Computed values

Li$_6$MoO$_6$ (#148) was studied in r2SCAN (remark: doubtful), where its hole mass (harmonic mean over directions) equals 1.126 m_e.
IrO2 (Pa-3) was studied in r2SCAN, where its Poisson's ratio (Hill average) equals 0.293, its longitudinal speed of sound in a polycrystal equals 6.468 km/s, its transverse speed of sound in a polycrystal equals 3.500 km/s and its elastic Debye temperature equals 545.5 K.